Computed values

Task: estimate the r2SCAN+rVV10 result for Sn8Si4TeSe5S10(-1 1 1) surface (space group P1).
Answer: E_surf 0.31 J m-2

Q: What does r2SCAN+rVV10 give for CdTeSe(1 0 0) surface (space group P2_13)?
A: The E_surf is 0.36 J m-2.

Task: estimate the DFT-r2SCAN result for Ga12Zn5O2N14(0 2 1) surface (space group Pnnm).
Answer: E_surf 1.44 J m-2

Q: What does r2SCAN+rVV10 give for Be24Mg6Se25S5(0 1 0) surface (space group Pm)?
A: The E_surf is 0.76 J m-2.